Simulation summary

crystal	symmetry	case	theory	volume per atom [Å³ per atom]
GeSi3	P2/m	-0.5% biaxial strain in the (010) plane	HISS	20.3